NiAl intermetallic in Pm3̄m, step running parallel to [011] on Al-terminated (100) terraces, 1 ML high, unreconstructed by r2SCAN+rVV10 on rescaled PBEsol geometries (remark: not checked against measurements; fitted to a few narrow terraces) → inverse-square step repulsion constant A (A/w² contribution to the step energy per length at separation w) 379 meV Å